First-principles data

crystal, space group, system, theory, remark, result
CdZn₄O₅, I4̄, "P incorporated on the O sublattice (next to 1 Cd and 3 Zn), 1/15 substitution", r2SCAN, -, substitution energy 4.53 eV
Y₂MnFe₃Ge₄, C222, -, SevenNet-0 (machine-learned potential), -, transverse speed of sound in a polycrystal 1.906 km/s; elastic Debye temperature 249.2 K
MnAu₈Cu₂, C2/m, -, BEEF-vdW, -, density of states within about 0.4 eV of the Fermi level 0.304 states/eV per atom; spin polarisation near the Fermi level -8.30 %; largest spin moment on one atom 3.984 μB
Au₂Zn₂In(100) surface, P4/mbm, 7.8 Å slab, PBEsol+SOC, -, density of states within about 0.2 eV of the Fermi level 0.351 states/eV per atom
EuZn2Si2, Fmmm, -, PBEsol, -, volume 17.5 Å³/atom
Ba2CuO3, Immm, "Hf substituting for Cu, 1 in 5", r2SCAN, doubtful: two programs disagree under PBEsol, substitution energy -4.89 eV
Pt₃Sn₂SeS₉, Cm, -, r2SCAN+D3(BJ), -, mean spacing of the layers 5.556 Å
Ca₂NiCu(112̄0) surface, R3m, 8.1 Å slab, mBEEF, -, work function 3.03 eV
Pb₂Ca₂SbBiS, I4mm, -, MACE-MPA-0 (machine-learned potential), -, energy of formation -0.64 eV/atom
Ti₂WGe₂(100) surface, P4/mbm, 13.2 Å slab, r2SCAN, -, surface energy 2.34 J/m2
La₃ScZn₄(110) surface, P4/mmm, 7.4 Å slab, r2SCAN, doubtful, density of states within about 0.2 eV of the Fermi level 0.956 states/eV per atom
Hf2SnSe6, -, sheet, HSE06, -, theoretical widest gap near the Fermi level 0.903 eV; theoretical gap between filled and empty levels 0.903 eV
SrCaAuN, P2₁/m, "Mg incorporated on the Ca sublattice, 1/8 substitution", HSE06, -, theoretical gap between filled and empty levels 0.040 eV
CdZn₃Se₂Te₂(112̄0) surface, P3m1, 4.2 Å slab, PBEsol, -, electron affinity 3.23 eV
Ti₃TaNb₂Ru₆, P3̄m1, "neutral Ti monovacancy (site 2 of 2), 36 atoms per supercell", r2SCAN, -, density of states within about 0.4 eV of the Fermi level 0.711 states/eV per atom
AgAl(001) surface, P2₁/m, 19.9 Å slab, HSEsol, -, theoretical band gap 0.00 eV
MgZr3, Pmmn, "(001) surface, 11.0 Å film", MS-B86bl, -, density of states within about 0.2 eV of the Fermi level 0.970 states/eV per atom
Zr₂Ti₂C₃(010) surface, C2/m, 8.1 Å slab, HSE06, -, work function 3.05 eV
CaC₁₂, P6/mmm, "atomically thin sheet, 1 ML", LDA, -, density of states within about 0.2 eV of the Fermi level 0.191 states/eV per atom
D0c Pt₃Al, -, "Pb incorporated on the Al sublattice, 1/8 substitution", rMS-RPBEl, -, density of states within about 0.4 eV of the Fermi level 0.505 states/eV per atom
Cu₃NbS₂Te₂, Cmm2, "Cl incorporated on the Te sublattice, 1/8 substitution", r2SCAN+D3(BJ), -, net spin moment of the cell 1 μB; largest spin moment on one atom 0.538 μB
PtNi₂Ga(100) surface, I4̄m2, 5.6 Å slab, PBEsol, -, work function 5.00 eV
Ag7Cu2In3, Pm, "Cd substituting for In (12-fold site), 1 in 9", vdW-DF2, -, density of states within about 0.4 eV of the Fermi level 0.296 states/eV per atom
Sc₅As₄Se, I4/m, "neutral Sc monovacancy (next to 4 As and 2 Se), 30 atoms per supercell", r2SCAN, -, mean outward shift of the defect site's first shell of neighbours 0.025 Å; largest shift of a host atom 0.060 Å